First-principles data

Br in place of one Ni atom 4.3 Å below the Al-terminated NiAl(100) surface was studied in rev-vdW-DF2 (remark: run without spin, though it may be magnetic), where its h_Br above the clean-surface top atomic plane equals -3.95 Å, its off-site displacement of Br equals 0.35 Å, its shortest d(Br–Ni) equals 2.61 Å, its shortest d(Br–Al) equals 2.66 Å, its Br Bader charge equals -1.06 e and its greatest distance moved by a host atom equals 0.46 Å.